Calculated properties

Calculations on anti-CdI2-type Ti2O (space group P-3m1, trigonal) (+1.5% [11-20]/[1-100] shear strain) with r2SCAN yield a lowest Γ-point phonon frequency excluding acoustic modes (imaginary reported as negative) of 166.5 1/cm.
With PBEsol, we obtain for trigonal Cu-Ag compound CuAg (space group P-3m1, trigonal) a lowest Γ-point phonon frequency excluding acoustic modes (imaginary reported as negative) of 54.06 1/cm, a phonon-limited basal-plane resistivity at room temperature of 3.152 μΩ cm, a phonon-limited electrical resistivity ρc at room temperature of 3.126 μΩ cm, an electron-phonon coupling constant λ of 0.203 and a conduction-electron mean free path at room temperature of 26.03 nm.
With r2SCAN, we obtain for tetragonal CeFe2Si2 (cerium iron silicide) (space group I4/mmm, tetragonal) a lowest Γ-point phonon frequency excluding acoustic modes (imaginary reported as negative) of 126.4 1/cm.
With r2SCAN, we obtain for trigonal Ba2SrAs2 (barium strontium arsenide) (space group P-3m1, trigonal) (+1.5% biaxial (0001) strain at constant perpendicular cell length) a lowest Γ-point phonon frequency excluding acoustic modes (imaginary reported as negative) of 70.04 1/cm.